Calculated properties

| Formula | Symmetry | lab value | Method | Remark | ρ_calc [g/cc] |
|---|---|---|---|---|---|
| Fe3Co2Ga3 | R3m | - | r2SCAN | - | 8.48 |
| tetragonal strontium hafnium oxide | No. 140 | SrHfO3 (orthorhombic perovskite, Pnma): density = 7.6 g/cm³ | r2SCAN | - | 7.63 |
| Bi3TaO7 | C2221 | Bi3TaO7 (phase not stated): density = 9.327 g/cm³ (from XRD lattice parameters) | r2SCAN | - | 9.33 |
| ZnRh₃Sr₂Sb₄ | No. 115 | - | r2SCAN | - | 7.62 |
| Ba6CaMg | I4/mmm | - | r2SCAN | - | 3.20 |
| Al | I4/mmm | Al (face-centered cubic, Fm-3m): density = 2.6989 g/cm³ | r2SCAN | elastically unstable | 2.74 |
| BiPt₆Sc₁₂ | No. 204 | - | r2SCAN | - | 7.80 |
| PuIr2 | Fd-3m | - | r2SCAN | - | 19.3 |
| Ga₆InZn₂ | No. 123 | - | r2SCAN | - | 6.68 |
| BiAu₃Pd₄ | No. 139 | - | r2SCAN | elastically unstable | 14.8 |
| Ag₂MgSr₈ | No. 12 | - | r2SCAN | elastically unstable | 3.30 |
| SiO2 | C2/m | SiO2 (amorphous, fused quartz fiber): density = 2.2 g/cm³ | r2SCAN | - | 1.76 |